Cu3Zn4Al [C2/m] was studied in r2SCAN, where its interband ε2 (0.5 eV) equals 33, its interband ε2 (0.75 eV) equals 15, its interband ε2 (1 eV) equals 12, its interband ε2 (1.25 eV) equals 12, its interband ε2 (1.5 eV) equals 21 and its interband ε2 (2 eV) equals 33. Within HSE06, LaCuMgS3 [P21/m] is found to have a calculated band gap of 1.75 eV.